Computed values

crystal; space group; theory; density of states within about 0.2 eV of the Fermi level [states/eV per atom]
Mg2Rh3In; P4/mmm; DFT-PBEsol; 0.452